BN [F4̄3m], iron at the boron position, charge +1, no free-carrier scattering, 1e20 defects/cm³
functional: HSE06 (partly with r²SCAN force constants) + T-matrix and Boltzmann transport
remark: the same calculation in r2SCAN missed its lab check on dopants that give free carriers; the defect's scattering is probably a little low; from a small supercell, whose images affect the defect strongly
lattice contribution to the thermal conductivity at 200 K: 631 W/m·K
lattice contribution to the thermal conductivity at 400 K: 343 W/m·K
lattice contribution to the thermal conductivity at 600 K: 289 W/m·K

loss of one H atom from adsorbed SiH₂N(CH₃)₂ to the surface, forming SiHN(CH₃)₂* and H*, on Si-terminated WSi₂(112) in the tetragonal phase
functional: RPBE//rev-vdW-DF2
remark: not checked against measurements; the surface itself rearranges
ΔrE for separately adsorbed species: -0.12 eV

clean W(110), C atom (in C8H13Pt; bonded to 3 C and Pt) of reacted Pt(MeCp)Me3 (split into C8H13Pt (on W) and CH3 (on W)), coverage 0.88 per nm²
functional: r²SCAN ΔSCF on r²SCAN+rVV10 geometries
remark: its lab check passed, but had no case like this; other products may be lower
C 1s binding energy (referenced to the Fermi level, calibrated to one measured line): 284.50 eV

Mo adatom on Mo/Si-terminated A15 Mo3Si(100), ideal cut, lowest-energy termination
functional: DFT-PBEsol
remark: the same calculation in r2SCAN missed its lab check on pure metals' adatoms
Em (faster of two perpendicular surface axes): 1.83 eV
activation energy of diffusion, formation plus migration (along the faster of two perpendicular surface axes, stoichiometric crystal at 300 °C): 3.20 eV
slow-axis migration energy (slower of two orthogonal surface axes): 1.89 eV
activation energy of diffusion, formation plus migration (along the slower of two perpendicular surface axes, stoichiometric crystal at 300 °C): 3.26 eV

Al(C₂H₅)₂F(a) → Al(C₂H₅)F(a) + C₂H₅(a), CoAl(110), Al/Co termination
functional: rev-vdW-DF2
remark: this method missed its lab check
intrinsic activation energy of the surface step, from the adsorbed reactant: 0.00 eV
transition-state energy referenced to the vapor-phase reactant: -1.81 eV

B₆Co₂₃ [Fm3̄m]
functional: optB88-vdW//rev-vdW-DF2
remark: not checked against measurements; a lower electronic state may exist
E_f: -0.13 eV atom⁻¹

dissociation of SiOCl(OH) into SiCl(OH) and O in the gas phase
functional: PBE0-D3(BJ)//ωB97X-D3(BJ)
remark: not checked against measurements
bond cleavage energy at 0 K: 5.41 eV

free pair of neutral aluminum and cadmium atoms, lowest electronic state found, relative to the separate atoms
functional: scalar-relativistic CCSD(T)
remark: not checked against measurements
pair interaction energy at an interatomic distance of 0.2 Å: 11147.0 eV
pair interaction energy at an interatomic distance of 0.25 Å: 6850.2 eV
pair interaction energy at an interatomic distance of 0.3 Å: 4531.3 eV
pair interaction energy at an interatomic distance of 0.35 Å: 3162.4 eV
pair interaction energy at an interatomic distance of 0.4 Å: 2244.4 eV
pair interaction energy at an interatomic distance of 0.45 Å: 1610.5 eV